DFT results

1. Sr2BiAsO2Te3 [Cm]: PBEsol harmonic average of the effective mass of holes over crystal directions 0.238 mₑ
2. Hf3Pd4Si4 [Immm]: LDA density of states within about 0.4 eV of the Fermi energy 0.345 states/eV per atom